{"formula": "F adatom, Se side, on free-standing monolayer Janus 2H-MoSSe", "xc": "r²SCAN+rVV10", "remark": "not checked against measurements", "formation enthalpy of the neutral defect with respect to F₂(g) [eV]": -0.68}